Calculated properties

Crystal	Case	Theory	Remark	ε<sub>∞</sub> (mean)
polar orthorhombic (Pca21) Hf<sub>0.5</sub>Zr<sub>0.5</sub>O<sub>2</sub> with Ge on 6.25% of the cation sites and Ce on 6.25% of the cation sites	0 GPa, Hf<sub>14</sub>Zr<sub>14</sub>Ge<sub>2</sub>Ce<sub>2</sub>O<sub>64</sub> quasirandom supercell, single configuration	DFT (PBEsol)	not checked against measurements	5.46